{"formula": "4H-silicon carbide", "case": "Be atom occupying a Si lattice site, on the 2b site with 4 C neighbours at a mean 1.89 Å", "xc": "HSE", "Be displacement from the ideal lattice site, charge state 0 [Å]": 0.19}